[DFT-r2SCAN] MnP-type iron monophosphide, neutral vacant Fe site, 32-atom supercell, Fe-rich conditions (remark: doubtful: it includes the strain energy of another functional's geometry): formation energy E_f = 1.46 eV
[PET-OMat-S (machine-learned potential)] trigonal Al2Si2Sr (P-3m1), Ga atom occupying an Al lattice site, substituted fraction x = 1/12: substitutional energy = 0.19 eV
[DFT-PBEsol] monoclinic AlGaO6Sc2 (Cm): ΔE_mix vs. C2/m ScAlO3 and C2/m ScGaO3 = 4.143 meV atom⁻¹
[DFT-r2SCAN] tetragonal CN2Ti2Zr (I4mm), S atom occupying a N lattice site (next to 2 Ti and 4 Zr), substituted fraction x = 1/10: a-axis length = 3.161 angstrom, unit-cell edge length c = 13.41 angstrom, average bond length at the dopant site (6 nearest neighbors) = 2.410 angstrom, change in average atomic volume = 3.958 %
[DFT (LDA)] triclinic Ge3PSi12 (P1), close dopant pair: calculated energy gap between occupied and unoccupied states = 0.000 eV
[DFT-PBEsol] monoclinic HfO8Ti2Zr (P2) (remark: doubtful: it includes the strain energy of another functional's geometry): formation energy per atom = -3.28 eV/atom
[PBE0@PBE] tetragonal GeHf4O16Si2Sn (P-4m2), neutral Si on the Hf site (site 3 of 3), supercell of 24 atoms: calculated widest DOS gap near the Fermi level EF = 4.622 eV, calculated energy gap between occupied and unoccupied states = 4.622 eV
[RPBE] monoclinic Si5Sn (Pm) (remark: doubtful: it includes the strain energy of another functional's geometry): formation energy per atom = 0.11 eV/atom